{"compound": "α-cristobalite SiO2(101) with 2.4 -OSi(CH3)3 nm⁻² and 2.4 OH nm⁻²", "system": "etch step (*O)Si(CH3)3 + HCl(g) + H2O(g) → (*O)SiCl(CH3)2 + CH4(g) + H2O(g) (HCl replacing CH3, with H2O as the proton's relay), A = 1.63 nm² per surface cell", "method": "transition-state theory on RPBE//r2SCAN+rVV10", "remark": "r2SCAN+rVV10 missed its lab check on barriers; a higher saddle may lie on the way", "log10 of the rate constant of crossing the barrier in s⁻¹ (from the adsorbed state, 25 °C)": -29.3, "log10 of the rate constant of crossing the barrier in s⁻¹ (from the adsorbed state, 250 °C)": -11.3, "log10 of the rate constant of crossing the barrier in s⁻¹ (from the adsorbed state, 600 °C)": -1.7}
{"compound": "dimerized Si0.5Ge0.5(100)-2×1 with one H adsorbed at each end of every dimer", "system": "reaction Si-H* + BCl3 → Si-BCl2* + HCl (ligand exchange on a hydrogen-ended surface), lateral cell area of 1.22 nm²", "method": "transition-state theory on r2SCAN+rVV10", "remark": "not checked against measurements; one random arrangement of the alloy", "log10 of the rate constant of crossing the barrier in s⁻¹ (from the adsorbed state, 300 °C)": 0.2, "log10 of the rate constant of crossing the barrier in s⁻¹ (from the adsorbed state, 400 °C)": 2.0}
{"compound": "Si(001)-(2×1) with SB steps having rebonded edges and H passivation away from the reaction site", "system": "reaction SiH3CH3(g) → SiH2CH3* + H* (dissociative adsorption) at the two atoms of the upper terrace's last dimer (bare Si and bare Si), lateral cell area of 4.73 nm²", "method": "transition-state theory on r2SCAN+rVV10", "remark": "this method missed its lab check on barriers", "log10 of the rate constant of crossing the barrier in s⁻¹ (from the adsorbed state, 800 °C)": 11.2}